DFT results

| Crystal | Space group | Method | Remark | Result | observed |
|---|---|---|---|---|---|
| GaAlBi2 | P-4m2 | PBE | doubtful | shear modulus (Hill average) 21.33 GPa; Young's modulus (Hill average) 53.79 GPa; elastic constant C11 71.14 GPa; elastic constant C12 13.84 GPa; elastic constant C13 27.53 GPa; elastic constant C33 57.02 GPa | - |
| Pb1 Si6 Sn1 | R3m, #160 | PET-MAD-S 1.6 (machine-learned potential) | - | shear modulus (Hill average) 37.63 GPa; Young's modulus (Hill average) 95.58 GPa; elastic constant C11 125.9 GPa; elastic constant C12 46.72 GPa; elastic constant C13 36.73 GPa; elastic constant C33 131.1 GPa | - |
| Cu3 Na1 O2 | R-3m, #166 | MACE-MPA-0 (machine-learned potential) | - | shear modulus (Hill average) 6.14 GPa; Young's modulus (Hill average) 17.89 GPa; elastic constant C11 86.67 GPa; elastic constant C12 74.48 GPa; elastic constant C13 58.87 GPa; elastic constant C33 84.03 GPa | - |
| As1 B2 Sb1 | P-4m2, #115 | PBEsol | - | shear modulus (Hill average) 101.5 GPa; Young's modulus (Hill average) 237.6 GPa; elastic constant C11 266.8 GPa; elastic constant C12 23.58 GPa; elastic constant C13 67.52 GPa | - |
| Mg1 O2 Sr1 | Pnma, #62 | MACE-MPA-0 (machine-learned potential) | - | shear modulus (Hill average) 48.52 GPa; Young's modulus (Hill average) 120.5 GPa; highest zone-centre vibration of the computed cell 635.5 cm⁻¹; Poisson's ratio (Hill average) 0.242; longitudinal speed of sound in a polycrystal 5.840 km/s; transverse speed of sound in a polycrystal 3.407 km/s | - |
| Se3 Sn2 Te1 Zn2 | P4/mmm, #123 | PET-OMAD-S (machine-learned potential) | - | shear modulus (Hill average) 25.83 GPa; Young's modulus (Hill average) 67.74 GPa; elastic constant C11 122.0 GPa; elastic constant C12 34.15 GPa; elastic constant C13 30.76 GPa; elastic constant C33 104.8 GPa | - |
| zinc-blende CdSe | - | r2SCAN | - | shear modulus (Hill average) 15.34 GPa; Young's modulus (Hill average) 41.93 GPa; elastic constant C11 63.77 GPa; elastic constant C12 46.70 GPa; elastic constant C44 22.71 GPa | CdSe (F-43m): Young's modulus = 53 GPa (film, on GaSb (211)B substrate, nanoindentation); CdSe (P63mc): shear modulus = 15 GPa (polycrystal, 298 K) |
| Co1 Ge1 Pd1 Si1 | Pm, #6 | SevenNet-0 (machine-learned potential) | - | shear modulus (Hill average) 44.38 GPa; Young's modulus (Hill average) 122.1 GPa | - |
| S | P3_121, #152 | PBE | - | shear modulus (Hill average) 3.70 GPa; Young's modulus (Hill average) 9.25 GPa; elastic constant C11 1.70 GPa; elastic constant C12 0.60 GPa; elastic constant C13 1.03 GPa | S (Fddd): Young's modulus = 19.4 GPa; S (orthorhombic, Fddd): shear modulus = 5.3 GPa (single crystal, 298 K, isotropic average) |
| Co6 Fe1 Pt1 | P4/mmm, #123 | EAM (force field) | - | shear modulus (Hill average) 50.36 GPa; Young's modulus (Hill average) 137.9 GPa; elastic constant C11 216.7 GPa; elastic constant C12 151.1 GPa; elastic constant C13 165.2 GPa; elastic constant C33 185.4 GPa | - |
| HgCd3S3Se | P3m1 | Stillinger-Weber (force field) | - | shear modulus (Hill average) 34.14 GPa; Young's modulus (Hill average) 86.28 GPa; elastic constant C11 108.6 GPa; elastic constant C12 38.78 GPa; elastic constant C13 34.84 GPa; elastic constant C33 113.2 GPa | - |
| Al1 B1 N1 P1 | P3m1, #156 | PET-MAD-S 1.6+D3(BJ) (machine-learned potential) | - | shear modulus (Hill average) 120.2 GPa; Young's modulus (Hill average) 289.9 GPa; elastic constant C11 364.9 GPa; elastic constant C12 73.27 GPa; elastic constant C13 54.87 GPa; elastic constant C33 383.6 GPa | - |
| Ag3 Hf1 | P6_3/mmc, #194 | PET-OMat-S (machine-learned potential) | - | shear modulus (Hill average) 29.50 GPa; Young's modulus (Hill average) 80.89 GPa; elastic constant C11 137.9 GPa; elastic constant C12 87.71 GPa; elastic constant C13 80.77 GPa; elastic constant C33 167.7 GPa | - |
| Hf2 O8 Ti1 V1 | Pmmm, #47 | PET-OMat-S (machine-learned potential) | - | shear modulus (Hill average) 103.4 GPa; Young's modulus (Hill average) 267.5 GPa; Poisson's ratio (Hill average) 0.293; longitudinal speed of sound in a polycrystal 7.130 km/s; transverse speed of sound in a polycrystal 3.857 km/s; elastic Debye temperature 565.8 K | - |
| As1 B2 In1 Sb2 | Imm2, #44 | PBEsol | - | shear modulus (Hill average) 54.75 GPa; Young's modulus (Hill average) 134.9 GPa; Poisson's ratio (Hill average) 0.232; Vickers hardness (empirical estimate) 8.267 GPa; longitudinal speed of sound in a polycrystal 5.085 km/s; transverse speed of sound in a polycrystal 3.004 km/s | - |
| Mo1 N1 Nb1 | P3m1, #156 | SevenNet-l3i5 (machine-learned potential) | - | shear modulus (Hill average) 57.45 GPa; Young's modulus (Hill average) 158.4 GPa; elastic constant C11 275.0 GPa; elastic constant C12 143.3 GPa; elastic constant C13 207.9 GPa; elastic constant C33 372.1 GPa | - |
| Hf1 N4 Ti1 Zr2 | Cm, #8 | SevenNet-l3i5 (machine-learned potential) | - | shear modulus (Hill average) 129.1 GPa; Young's modulus (Hill average) 331.9 GPa; highest zone-centre vibration of the computed cell 684.1 cm⁻¹; energy relative to the Pmm2 order with 62% unlike pairs -3.823 meV/atom; Poisson's ratio (Hill average) 0.285; longitudinal speed of sound in a polycrystal 7.173 km/s | - |
| O4 Si1 Ti1 | Cmmm, #65 | PBE | - | shear modulus (Hill average) 144.7 GPa; Young's modulus (Hill average) 360.1 GPa | - |
| Co1 Ni7 Si4 | P-3m1, #164 | PET-OMat-S (machine-learned potential) | - | shear modulus (Hill average) 63.08 GPa; Young's modulus (Hill average) 171.8 GPa; elastic constant C11 333.6 GPa; elastic constant C12 222.6 GPa; elastic constant C13 116.5 GPa; elastic constant C33 311.7 GPa | - |
| As2 Se3 | C2/m, #12 | PBE+D4 | - | shear modulus (Hill average) 25.07 GPa; Young's modulus (Hill average) 60.23 GPa; Poisson's ratio (Hill average) 0.201 | As2 Se3 (amorphous): shear modulus = 6.87 GPa (glass, listed for glass transition range), Poisson's ratio = 0.289 (ultrasonic sound velocity); As2 Se3 (amorphous, glass): Young's modulus = 18.3 GPa |
| B2 TiZn | Pm-3m | PBEsol | - | shear modulus (Hill average) 50.41 GPa; Young's modulus (Hill average) 133.5 GPa; elastic constant C11 145.6 GPa; elastic constant C12 116.6 GPa; elastic constant C44 108.1 GPa; Poisson's ratio (Hill average) 0.324 | - |
| Bi4 S3 Te3 | C2/m, #12 | PET-MAD-S 1.6+D3(BJ) (machine-learned potential) | - | shear modulus (Hill average) 16.26 GPa; Young's modulus (Hill average) 41.20 GPa; Poisson's ratio (Hill average) 0.267 | - |
| Ga3 La1 | Pm-3m, #221 | PET-OMat-S (machine-learned potential) | - | shear modulus (Hill average) 28.41 GPa; Young's modulus (Hill average) 73.59 GPa; elastic constant C11 89.88 GPa; elastic constant C12 44.91 GPa; elastic constant C44 33.22 GPa; highest zone-centre vibration of the computed cell 160.9 cm⁻¹ | - |
| MgHgTe2 | P3m1 | PBEsol | - | shear modulus (Hill average) 12.14 GPa; Young's modulus (Hill average) 32.98 GPa; elastic constant C11 57.31 GPa; elastic constant C12 33.49 GPa; elastic constant C13 25.97 GPa | - |
| Cu1 In1 Sn2 | Pmma, #51 | SevenNet-l3i5 (machine-learned potential) | - | shear modulus (Hill average) 7.32 GPa; Young's modulus (Hill average) 20.48 GPa | - |
| zinc-blende SiGe | F-43m | Tersoff (force field) | - | shear modulus (Hill average) 56.96 GPa; Young's modulus (Hill average) 140.1 GPa; energy relative to the Pmc21 structure 1.98 meV/atom | - |
| Mg5 O6 Zn1 | P4/mmm, #123 | MACE-MPA-0 (machine-learned potential) | - | shear modulus (Hill average) 102.7 GPa; Young's modulus (Hill average) 251.5 GPa; elastic constant C11 304.3 GPa; elastic constant C12 53.76 GPa; elastic constant C13 100.4 GPa; elastic constant C33 253.0 GPa | - |
| N2 Nb1 Ta1 | P-6m2, #187 | PET-OMat-S (machine-learned potential) | - | shear modulus (Hill average) 218.0 GPa; Young's modulus (Hill average) 536.4 GPa; elastic constant C11 615.6 GPa; elastic constant C12 192.0 GPa; elastic constant C13 151.7 GPa; elastic constant C33 770.8 GPa | - |
| Cr2NbN3 | Immm | MACE-MPA-0 (machine-learned potential) | - | shear modulus (Hill average) 71.54 GPa; Young's modulus (Hill average) 194.4 GPa; Poisson's ratio (Hill average) 0.359; longitudinal speed of sound in a polycrystal 6.816 km/s; transverse speed of sound in a polycrystal 3.200 km/s; elastic Debye temperature 506.9 K | - |
| YN | P63/mmc | r2SCAN | - | shear modulus (Hill average) 55.28 GPa; Young's modulus (Hill average) 146.2 GPa; Poisson's ratio (Hill average) 0.323 | - |
| bcc W | - | PET-OMAD-S (machine-learned potential) | - | shear modulus (Hill average) 118.9 GPa; Young's modulus (Hill average) 314.4 GPa; elastic constant C11 439.1 GPa; elastic constant C12 222.5 GPa; elastic constant C44 126.6 GPa | shear modulus = 160.6 GPa (293 K), Young's modulus = 405 GPa (293 K), C11 = 523.3 GPa (single crystal, 300 K, adiabatic), C12 = 204.95 GPa (bcc), C44 = 151 GPa (bcc, single crystal, 298 K) |
| N8 Si3 Ti3 | P-6, #174 | MACE-MPA-0 (machine-learned potential) | - | shear modulus (Hill average) 42.50 GPa; Young's modulus (Hill average) 114.3 GPa; elastic constant C11 164.8 GPa; elastic constant C12 105.6 GPa; elastic constant C13 76.23 GPa; elastic constant C33 266.8 GPa | - |